- InNaGe in No. 216, Mg incorporated on the Na sublattice, 1-in-8 replacement: r2SCAN+SOC (remark: doubtful) energy of substitution 0.5 eV
- InSrBa2 in No. 1, La incorporated on the Ba sublattice (11-fold site), 1-in-16 replacement: MS1 (remark: doubtful: it includes the strain energy of another functional's geometry) energy of substitution 0.3 eV
- 2H-AlCuO2, In incorporated on the Cu sublattice, 1-in-8 replacement: r2SCAN energy of substitution 1.0 eV
- Co4Ti3Mg in No. 166, Pd incorporated on the Co sublattice (next to 6 Co, 1 Mg and 7 Ti), 1-in-16 replacement: N12 (remark: doubtful: it includes the strain energy of another functional's geometry) energy of substitution 0.1 eV
- CuIr2La2 in No. 12, Hf incorporated on the La sublattice, 1-in-12 replacement: HSE06 energy of substitution 0.3 eV
- ZnSb2 in No. 96, Al incorporated on the Zn sublattice, 1-in-8 replacement: PET-OMat-S (machine-learned potential) energy of substitution 0.3 eV
- PdYGe2 in No. 11, Hf incorporated on the Y sublattice, 1-in-8 replacement: N12 (remark: doubtful: it includes the strain energy of another functional's geometry) energy of substitution 1.2 eV
- Ni2RuW in No. 119, Au incorporated on the Ru sublattice, 1-in-8 replacement: SevenNet-0 (machine-learned potential) energy of substitution 0.9 eV